Calculated properties

| Crystal | System | Functional | Remark | Formation energy, charge state +1 [eV] | Formation energy, charge state 0 [eV] | Formation energy, charge state -1 [eV] |
|---|---|---|---|---|---|---|
| V_C near the SiO2/4H-SiC(1-100) interface | 1.2 Å into the 4H-SiC from interface 2, at a site bonded to 4 Si, Fermi level at the VBM of 4H-SiC, against graphite | HISS | one site in one model; not checked against measurements | 3.13 | 4.87 | 8.26 |